DFT results

V₅RuSi₂ (space group P4̄m2, tetragonal) was studied in DFT-HSE06, where its density of states within about 0.2 eV of the Fermi energy equals 0.361 states/eV per atom. Measurements on CuGaSe2 (I-42d) find a formation enthalpy of -316.6 kJ/mol. CuGaSe2 (space group P42/m) was studied in DFT-PBEsol, where its heat of formation equals -0.29 eV/atom.